First-principles data

At the r2SCAN meta-GGA level, the (11-22) surface of SrHfTeO6 [P312] shows a surface energy of 1.04 J/m2.
At the r2SCAN meta-GGA level, a (001) slab of MnSi₂ [Fddd] shows a surface energy of 0.88 J/m2.
According to r2SCAN meta-GGA, the (100) surface of Lu2InSi2 [P4/mbm] has a surface energy of 1.03 J/m2.
At the r2SCAN meta-GGA level, a (011) slab of Ca₄HfTi₃O₁₂ [P2₁/c] shows a surface energy of 1.27 J/m2.
According to r2SCAN+rVV10, a (401) slab of CuCdZnTe₃ [C2/m] has a surface energy of 0.31 J/m2.
At the r2SCAN meta-GGA level, a (100) slab of Ca₂BCN [Cmcm] shows a surface energy of 0.81 J/m2.
At the GGA-PBEsol level, a (202̄1) slab of Zr₃Ir₃SiP₂ [P6̄2m] shows a surface energy of 2.02 J/m2.
According to r2SCAN meta-GGA, a (100) slab of SnTaO₄ [C2/c] has a surface energy of 0.47 J/m2.
According to r2SCAN meta-GGA, a (011̄1) slab of Ba₂₃Pb(BO₃)₈P₈ [P3m1] (remark: may be polar) has a surface energy of 0.66 J/m2.
At the r2SCAN meta-GGA level, a (111̄) slab of VO₂ [P2₁/c] shows a surface energy of 0.66 J/m2.
According to GGA-PBEsol, a (123̄2) slab of SrCu₆HgIn₆O₁₄ [R3̄] has a surface energy of 0.62 J/m2.
According to r2SCAN meta-GGA, the (011) surface of Zr5Pt2In4 [Pnnm] has a surface energy of 1.47 J/m2.
At the r2SCAN meta-GGA level, a (0001) slab of RuIr₂Zn₉ [R3̄m] shows a surface energy of 1.04 J/m2.
At the r2SCAN meta-GGA level, a (103) slab of Ge₂Si [I4/mmm] shows a surface energy of 1.05 J/m2.
According to r2SCAN+rVV10, a (011̄5) slab of AuScSe₂ [R3̄m] has a surface energy of 0.51 J/m2.
According to r2SCAN meta-GGA, a (100) slab of Cu₂TiO₃ [P4/mmm] has a surface energy of 0.56 J/m2.
At the r2SCAN+rVV10 level, a (111) slab of Sr₂PtO₃ [Pmm2] (remark: may be polar) shows a surface energy of 1.14 J/m2.
According to GGA-PBEsol, the (102) surface of TaNb2O6 [P42/mnm] has a surface energy of 1.16 J/m2.
At the r2SCAN+rVV10 level, a (110) slab of Cu₂GeTe₃ [Cc] shows a surface energy of 0.53 J/m2.
At the r2SCAN meta-GGA level, a (102) slab of Zr₂Ag₂Al [P4/mbm] shows a surface energy of 1.51 J/m2.
According to r2SCAN meta-GGA, a (0001) slab of TiMnCoNiSb₂ [R3m] has a surface energy of 1.33 J/m2.
According to r2SCAN meta-GGA, a (110) slab of ScNi₃ [P4₁2₁2] has a surface energy of 2.03 J/m2.
According to r2SCAN meta-GGA, a (110) slab of B₃₇N₃₅ [Cm] (remark: may be polar) has a surface energy of 4.17 J/m2.
At the r2SCAN meta-GGA level, a (210) slab of orthorhombic ZnSiN₂ shows a surface energy of 2.23 J/m2.
At the r2SCAN+rVV10 level, a (110) slab of BSCl [Pnma] shows a surface energy of 0.20 J/m2.
At the r2SCAN+rVV10 level, a (111) slab of Ag₁₃Cu₄Te₃I₁₅ [Pmm2] shows a surface energy of 0.26 J/m2.
According to r2SCAN+rVV10, a (001) slab of Cs₃CaSn₂Br₉ [Pnma] has a surface energy of 0.24 J/m2.
According to r2SCAN meta-GGA, the (20-1) surface of HgCd3Ta4O14 [C2/m] has a surface energy of 1.15 J/m2.
At the r2SCAN meta-GGA level, the (201) surface of TiGe3O8 [C2/m] shows a surface energy of 1.10 J/m2.
At the r2SCAN+rVV10 level, the (110) surface of Na2SbOF5 [Pmn21] shows a surface energy of 0.42 J/m2.
According to r2SCAN meta-GGA, a (100) slab of Li₂MgGa₄Te₈ [P1] has a surface energy of 0.33 J/m2.
At the DFT-LDA level, a (103) slab of WReAl₂Ge₂ [P4mm] shows a surface energy of 2.28 J/m2.